Calculated properties

- CsNaSe (cesium sodium selenide) (P4/nmm), neutral H_i center, 24-atom supercell, elemental reference states: r2SCAN formation energy 1.75 eV
- Ta2W4CN5 (P3m1), neutral v_N center (site 5 of 5), 48-atom supercell, elemental reference states: TM (remark: doubtful: it includes the strain energy of another functional's geometry) formation energy 3.43 eV
- Ti4SnBiN2 (titanium tin bismuth nitride) (P-6m2), neutral v_N center, 32-atom supercell, elemental reference states: PBEsol formation energy 4.55 eV
- Ba2MgCu3As4 (barium magnesium copper arsenide) (P-4m2), neutral C_i center, 30-atom supercell, elemental reference states: PET-OMAD-S (machine-learned potential) formation energy 3.48 eV
- Sc2Se (scandium selenide) (P-3m1), neutral H_i center, 27-atom supercell, elemental reference states: AM05 (remark: doubtful: it includes the strain energy of another functional's geometry) formation energy -1.15 eV
- AuCu4In intermetallic (F-43m), neutral Au_In center, 24-atom supercell, elemental reference states: WC (remark: doubtful: it includes the strain energy of another functional's geometry) formation energy 0.31 eV
- Sn3Ge3Se5Te (P3m1), neutral Sn vacancy (site 1 of 3), 36-atom cell, from the pure elements: AM05 (remark: doubtful: it includes the strain energy of another functional's geometry) formation energy 0.73 eV
- Y3MoC3 (yttrium molybdenum carbide) (Cmcm), neutral v_Y center (site 1 of 2), 28-atom supercell, elemental reference states: r2SCAN formation energy 4.26 eV
- Ga3PAs2 (C222), neutral As vacancy (site 1 of 3), 24-atom cell, from the pure elements: r2SCAN formation energy 3.58 eV
- Ta2NbN3 (tantalum niobium nitride) (P63/mmc), neutral v_Nb center, 48-atom supercell, elemental reference states: r2SCAN formation energy 2.78 eV
- Cs2Cu3SnF12 (cesium copper tin fluoride) (R-3m), neutral v_Cs center, 36-atom supercell, elemental reference states: rMS-RPBEl (remark: not the ground state; doubtful: it includes the strain energy of another functional's geometry) formation energy 4.71 eV
- MgZnO2 (magnesium zinc oxide) (P63mc), neutral v_Zn center, 32-atom supercell, elemental reference states: MS1 (remark: doubtful: it includes the strain energy of another functional's geometry) formation energy 5.35 eV
- SrAg2Te2 (strontium silver telluride) (I4/mmm), neutral Ag_Sr center, 25-atom supercell, elemental reference states: optB88-vdW (remark: doubtful: it includes the strain energy of another functional's geometry) formation energy 4.21 eV
- VS2N3Br2 (P-1), neutral Xe interstitial, 32-atom cell, from the pure elements: PET-OMat-S+D3(BJ) (machine-learned potential) formation energy 1.26 eV
- Zr2WTi2C5 (zirconium tungsten titanium carbide) (R3m), neutral v_C center (next to 3 Ti and 3 Zr), 40-atom supercell, elemental reference states: BEEF-vdW (remark: doubtful: it includes the strain energy of another functional's geometry) formation energy 1.17 eV
- La5Ga2Sn intermetallic (I4/mcm), neutral v_La center (14-fold site), 32-atom supercell, elemental reference states: r2SCAN+rVV10 (remark: doubtful: it includes the strain energy of another functional's geometry) formation energy 1.77 eV
- V2WSi6 (vanadium tungsten silicide) (C222), neutral W_V center, 36-atom supercell, elemental reference states: PET-OMat-S (machine-learned potential) formation energy 0.61 eV
- Cd6SSe2Te3 (C222), neutral F_i center, 24-atom supercell, elemental reference states: HSE06 (remark: doubtful: it includes the strain energy of another functional's geometry) formation energy -1.59 eV
- HgZn7S8 (mercury zinc sulfide) (Cm), neutral v_Zn center (site 4 of 7), 32-atom supercell, elemental reference states: r2SCAN formation energy 4.54 eV
- Pb4S3Se (Fmm2), neutral Se-on-Pb antisite (next to 4 S and 2 Se), 32-atom cell, from the pure elements: HSE06 (remark: doubtful: it includes the strain energy of another functional's geometry) formation energy 2.84 eV
- Au3InGaSn intermetallic (P21/m), neutral v_Au center (next to 3 Au, 3 Ga, 3 In and 1 Sn), 24-atom supercell, elemental reference states: r2SCAN formation energy 0.91 eV
- In4N2PAs (P3m1), neutral v_In center (next to 3 N), 32-atom supercell, elemental reference states: LDA (remark: doubtful: it includes the strain energy of another functional's geometry) formation energy 4.14 eV
- Nb3Cr intermetallic (Fm-3m), neutral v_Nb center (next to 4 Cr and 4 Nb), 32-atom simulation cell, Nb-rich chemical potentials: PET-MAD-S 1.6 (machine-learned potential) formation energy 3.24 eV
- Ba2TiMoO6 (barium titanium molybdenum oxide) (I4/mmm), neutral v_Ba center, 30-atom supercell, elemental reference states: HSE06 (remark: doubtful: it includes the strain energy of another functional's geometry) formation energy 4.23 eV